Computed values

* ScTe (P63/mmc): r²SCAN density 5.64 g/cm^3, decomposition energy ΔEd (compound minus competing phases) 17 meV/atom, cohesive energy per atom 4.46 eV atom⁻¹, density of states at the Fermi level 0.61 per eV per atom; vs measured: ScTe (hexagonal, P63/mmc): density 5.65 g/cm³ (298 K)
* sodium aluminum selenide NaAlSe2 (I4/mcm, tetragonal): HSE calculated smallest valence-to-conduction band separation at the same k-point 3.50 eV, calculated band gap with SOC 3.21 eV